Formula  Symmetry  Case  Method  Remark  Result  measured
Ba2LaBiO6  Fm-3m  -  vdW-DF2  -  formation energy per atom -2.68 eV atom⁻¹  -
ordered Ba$_{0.25}$Ca$_{0.75}$O  Cmmm  -  rigid-ion Morse (force field)  -  maximum zone-centre phonon frequency ω$_{max}$ of the modelled cell 562.4 1/cm  -
InAsO$_{4}$  Cmcm  -  DD-PBE0  -  calculated minimum vertical band gap 4.936 eV  -
KGaGeSeS3  P1  -  DFT-PBEsol  -  longitudinal wave velocity of the polycrystalline aggregate 3.424 km/s; polycrystalline transverse sound velocity 1.935 km/s; Debye temperature Θ$_{D}$ from the average sound velocity 215.1 K  -
ZnSnSb2  I-42d  +1.5% biaxial strain in the (110) plane  hybrid DFT (HSE06)  -  mean atomic volume 32.4 Å³ per atom  -
SrBi$_{2}$O$_{4}$  R$\bar{3}$m  ε_[11$\bar{2}$0] = +3%, uniaxial  rVV10  -  mean atomic volume 19.8 Å³ per atom  -
Sc2Ga2InN5  Immm  -  hybrid DFT (HSE06)  -  calculated bandgap 2.42 eV  -
AuCuF$_{6}$  R$\bar{3}$  -  DFT (LDA)  doubtful: it relaxed to a cell whose proportions differ from the given one's by over 8%  incompressibility 47 GPa  -
Cs3Ag2Br  P4/mmm  -  DFT (r2SCAN)  -  calculated bandgap 0.50 eV  -
ScMn$_{2}$Si$_{2}$  I4/mmm  -  WC  -  magnetization M 0.67 μB per atom  -
Cd3ZnSe4  R3m  on the lattice of Cd3ZnS4  hybrid DFT (HSE06)  -  calculated bandgap 1.90 eV  -
Rb$_{3}$AuCl$_{2}$  Immm  -  DFT-PBEsol  doubtful  m$_{e}$* 0.62 m_e  -
La2RuAgC  P4/mmm  -  DFT (r2SCAN)  -  formation energy per atom -0.34 eV atom⁻¹  -
CsYSe2  R-3m  -  DFT-PBEsol  -  orientationally averaged refractive index in the long-wavelength limit 2.415; birefringence Δn (n$_{e}$ − n$_{o}$) -0.207  -
IrAu$_{3}$  I4/mmm  -  DFT-PBEsol  -  average DOS within approximately ±0.2 eV of the Fermi level 1.086 states/eV per atom; Fermi velocity averaged over the Fermi surface 2.734 10⁵ m/s; VRH shear modulus G 41.18 GPa; Hill-averaged Young's modulus 116.1 GPa; elastic constant C$_{11}$ 248.1 GPa; elastic constant C$_{12}$ 189.5 GPa  -
HgTlAs$_{3}$O$_{6}$  R3  -  vdW-DF  -  formation energy per atom -1.01 eV atom⁻¹  -
NbS$_{2}$F$_{2}$  P$\bar{1}$  -  r2SCAN+D3(BJ)  -  a 5.308 angstrom; lattice parameter b 5.846 angstrom; c 6.725 angstrom; mass density 3.907 g/cm³; mean nearest-neighbor separation 2.075 angstrom; shortest Nb–X distance (X in the first shell) 2.114 angstrom  -
SrAlSi  Cmcm  -  hybrid DFT (HSE06)  -  average DOS within approximately ±0.2 eV of the Fermi level 0.366 states/eV per atom  -
hexagonal close-packed Lu  -  ε$_{biax}$ = +1% in the (11$\bar{2}$0) plane  hybrid DFT (HSE06)  -  calculated bandgap 0.00 eV  unstrained Lu (P63/mmc): band gap 0 eV (a metal, no gap)
CdV4GaC2  P-6m2  -  PET-OMAD-S (machine-learned potential)  -  VRH shear modulus G 89.59 GPa; Hill-averaged Young's modulus 225.2 GPa; elastic constant C$_{11}$ 274.8 GPa; elastic constant C$_{12}$ 96.49 GPa; elastic constant C$_{13}$ 96.75 GPa; elastic constant C$_{33}$ 260.0 GPa  -
Sc$_{2}$HfN  Immm  -  PET-OMAD-S (machine-learned potential)  -  mean atomic volume 17.4 Å³ per atom  -
Sc$_{2}$InYN$_{4}$  R$\bar{3}$m  -  mBJ  -  m$_{e}$* 0.52 m_e  -
ordered In$_{0.25}$Al$_{0.75}$As  I4/mmm  -  DFT (r2SCAN)  -  mean atomic volume 19.5 Å³ per atom  -
Ca$_{2}$PdPt$_{3}$  R$\bar{3}$m  -  TM  -  formation energy per atom -0.77 eV atom⁻¹  -
Ag2CdZrS4  I-42m  -1.5% biaxial strain in the (100) plane, other dimensions held  DFT (LDA)  -  calculated bandgap 1.15 eV  -
Mg$_{6}$SnO$_{8}$  Fm$\bar{3}$m  -  DFT-PBEsol  -  calculated minimum vertical band gap 3.785 eV  -
Sc4PSb3  Cmmm  -  DFT (r2SCAN)  without LO-TO splitting  ω$_{max}$(Γ) 274 1/cm  -
Ni$_{3}$Ge  P6$_{3}$/mmc  ε_[1$\bar{1}$00] = -2.4%, uniaxial  DFT (r2SCAN)  -  lowest optical-branch frequency at the BZ center (negative for an imaginary mode) 52.87 1/cm  -
ZnAlPSe  R3m  -  DFT-PBEsol  without LO-TO splitting  ω$_{max}$(Γ) 434 1/cm  -
CaLa$_{2}$ZrO$_{6}$  R$\bar{3}$  -  DFT (r2SCAN)  without LO-TO splitting  ω$_{max}$(Γ) 673 1/cm  -
ScFBrI  R3m  -  vdW-DF-cx  -  mean atomic volume 22.9 Å³ per atom  -
Sb2O2Se  I4/mmm  -  BEEF-vdW  doubtful: the gap is so narrow that the bands may be inverted  m$_{e}$* 0.18 m_e  -